Calculated properties

P4/nmm BaHBr(101) on P63/mmc WSe2(0001)
functional: r²SCAN+rVV10 with HSE06 band edges
valence offset (film less substrate): -1.12 eV
conduction offset (film less substrate): 1.54 eV

Pm-3m TlBr(110) on Cmce BaB2Se6(001)
functional: r²SCAN+rVV10 with HSE06 band edges
valence offset (film less substrate): -0.493 eV
conduction offset (film less substrate): -1.23 eV

Ta2C(01-11) on a LaNbO4(010) substrate
functional: r²SCAN+rVV10
shortest distance across: 2.02 Å
interface dipole: 1.14 eV

InP(110)/Mg3P2(110) heterojunction
functional: r²SCAN+rVV10 with HSE06 band edges
valence offset (film less substrate): 0.546 eV
conduction offset (film less substrate): -0.303 eV

Cr(110) on a LaYO3(100) substrate
functional: r²SCAN+rVV10
shortest distance across: 2.06 Å
interface dipole: 2.71 eV

vertical SnSe2/ZrNCl heterostructure of monolayers
functional: r²SCAN+rVV10 with HSE06 band edges
remark: this method failed a lab check: barrier for holes
hole barrier from the lower sheet into the upper: -0.901 eV

vertical WSi2N4/Mo0.25W0.75S2 heterostructure of monolayers
functional: HSE06 with r²SCAN's spin-orbit shift
calculated lower sheet's gap: 2.05 eV
calculated upper sheet's gap: 2.73 eV

I4/mmm Sr4As2O(001) on Fd-3m Si(111), fit 2
functional: r²SCAN+rVV10 with HSE06 band edges
valence offset (film less substrate): -0.870 eV
conduction offset (film less substrate): -0.238 eV

cubic C(111) on a BaAgP(11-20) substrate, lattice match 3
functional: r²SCAN+rVV10
shortest distance across: 1.96 Å

Ta(110) on a BaSiO3(001) substrate
functional: r²SCAN+rVV10
shortest distance across: 2.09 Å
interface dipole: 3.74 eV

NiSi2 on top of InAlAs2(001)
functional: r²SCAN with HSE06 band edges
remark: this method failed a lab check: a barrier's change between two contacts on one III–V crystal; this method failed a lab check: a barrier's change between two nitrides or other such compounds on Si or Ge
electron barrier: 0.673 eV
hole barrier: 0.687 eV

P63/mmc Na3Sb(0001) on Imm2 SrSi6N8(010)
functional: r²SCAN+rVV10
work of separation: 0.820 J/m²
shortest distance across: 2.25 Å
interface dipole: -2.26 eV

Pmc21 InGaN2(100) [wurtzite (11-20)] on P21/c Ca3WO6(001)
functional: r²SCAN+rVV10 with HSE06 band edges
valence offset (film less substrate): 2.53 eV
conduction offset (film less substrate): -0.492 eV

ZnSe(110) on a VFeSb(110) substrate
functional: r²SCAN+rVV10
work of separation: 1.87 J/m²
shortest distance across: 2.38 Å
interface dipole: -0.155 eV

Al4C3(0001)/BP(111)B heterojunction
functional: r²SCAN+rVV10 with HSE06 band edges
valence offset (film less substrate): -1.26 eV
conduction offset (film less substrate): -1.07 eV

LaSn3(111) on a Mg2Ge(111) substrate
functional: r²SCAN+rVV10
remark: this method failed a lab check: work of separation
work of separation: 0.852 J/m²

KTa0.5Nb0.5O3/KNbO3 heterojunction grown on KTa0.5Nb0.5O3(001)
functional: a dielectric-dependent hybrid with spin–orbit coupling
remark: this method failed a lab check: barrier for electrons
electron barrier from the first layer into the second: -0.298 eV

Pd(111) in contact with Li2CO3(001)
functional: r²SCAN+rVV10
spacing: 2.60 Å

CuGaO2(01-12) on an InP(110) substrate, lattice match 2
functional: r²SCAN+rVV10
work of separation: 0.620 J/m²
shortest distance across: 2.25 Å
interface dipole: -0.0646 eV

InP/Al0.5625Ga0.4375As0.625Sb0.375 heterojunction grown on InP(110)
functional: HSE06 with spin–orbit coupling
electron barrier from the first layer into the second: 0.552 eV
hole barrier from the first layer into the second: -0.548 eV
calculated first layer's gap: 1.38 eV
calculated second layer's gap: 1.39 eV

Al0.1875Ga0.8125As/Al0.5625Ga0.4375As0.8125Sb0.1875 heterojunction grown on GaAs(001)
functional: HSE06 with spin–orbit coupling
electron barrier from the first layer into the second: 0.129 eV
hole barrier from the first layer into the second: -0.102 eV
calculated first layer's gap: 1.53 eV
calculated second layer's gap: 1.56 eV

Zn0.125Cd0.875Se/Zn0.125Cd0.25Mg0.625S0.125Se0.875 heterojunction grown on Zn0.25Cd0.75Se(001)
functional: HSE06 with spin–orbit coupling
electron barrier from the first layer into the second: 0.763 eV
hole barrier from the first layer into the second: 0.494 eV
calculated first layer's gap: 1.44 eV
calculated second layer's gap: 2.69 eV

vertical CdPSe3/SnS heterostructure of monolayers
functional: r²SCAN+rVV10
binding energy: 15.3 meV/Å²
spacing: 3.45 Å
interface dipole: -0.0199 eV

Ir(001) on LaInO3(100) (orthorhombic perovskite structure)
functional: r²SCAN+rVV10
remark: this method failed a lab check: a work of adhesion's change between two substrates
work of separation: 2.43 J/m²
work of adhesion (at most twice the metal's surface energy): 2.43 J/m²
contact angle: 108 degrees